First-principles data

DD-PBE0 on HSE06 geometries gives the Ir interstitial (Irᵢ) in β-silicon nitride in P6₃/m (charge -2, spin 1/2, about C3h symmetry, nucleus: Ir with 3 Si at 2.45 Å and 3 N at 2.57 Å, part of the defect and with the most spin) (remark: transition-metal guests' couplings missed their lab check; this charge is never the stable one; the orbital term is left out, and may be large; the isotropic part lacks core polarization) an anisotropic ¹⁹³Ir hyperfine constant b (A∥ = a + 2b) of -2.67 MHz.

r2SCAN on HSE06 geometries predicts that the Ir interstitial (Irᵢ) in gallium nitride (charge +2, spin 1/2, about Cs symmetry, nucleus: Ir with 3 N at 1.74 to 2.18 Å and 4 Ga at 2.33 to 2.73 Å, part of the defect and with the most spin) (remark: transition-metal guests' couplings missed their lab check; this charge is never the stable one; the orbital term is left out, and may be large; the isotropic part lacks core polarization; in a test radical the isotropic part was over 25% off the all-electron value) has an anisotropic ¹⁹³Ir hyperfine constant b (A∥ = a + 2b) of -16.1 MHz.

HSE06 hybrid DFT predicts that Ir on Zr's site in monoclinic ZrO2 in P21/c (charge -2, spin 1/2, about C1 symmetry, nucleus: Ir with 4 O at 1.93 to 2.07 Å and 1 Zr at 2.83 Å, part of the defect and with the most spin) (remark: transition-metal guests' couplings missed their lab check; this charge is never the stable one; the orbital term is left out, and may be large; the isotropic part lacks core polarization; in a test radical the isotropic part was over 25% off the all-electron value) has an anisotropic ¹⁹³Ir hyperfine constant b (A∥ = a + 2b) of -22.2 MHz.

DD-PBE0 on HSE06 geometries gives a substitutional Ir impurity at the Ge site (IrGe) in rutile germanium dioxide in P4₂/mnm (charge +1, spin 1, about D2h symmetry, nucleus: Ir with 6 O at 1.92 to 1.93 Å, part of the defect and with the most spin) (remark: transition-metal guests' couplings missed their lab check; the orbital term is left out, and may be large; the isotropic part lacks core polarization) an anisotropic ¹⁹³Ir hyperfine constant b (A∥ = a + 2b) of 10.6 MHz.